First-principles data

Hf-Ru-Bi compound HfRuBi [F$\bar{4}$3m]; r2SCAN meta-GGA; formation energy: -0.28 eV/atom
Ba24 O72 Se1 Te15 [P3m1]; r2SCAN meta-GGA; formation energy: -2.16 eV/atom
GaAl$_2$As$_3$ (gallium aluminum arsenide) [Cc]; r2SCAN meta-GGA; formation energy: -0.56 eV/atom
Nb8Ni2PdSb4 [I-42m]; r2SCAN meta-GGA; formation energy: -0.34 eV/atom
Sb1 Sc4 Te3 [P6$_3$/mmc]; r2SCAN meta-GGA; formation energy: -1.31 eV/atom
ordered InSe$_{0.5}$S$_{0.5}$ [Pmn2$_1$]; r2SCAN+rVV10; formation energy: -0.67 eV/atom
HfZr$_{32}$Te$_{31}$ (hafnium zirconium telluride) [Cm]; r2SCAN meta-GGA; formation energy: -0.94 eV/atom
BaIn2P2 [P21/m]; r2SCAN+rVV10; formation energy: -0.77 eV/atom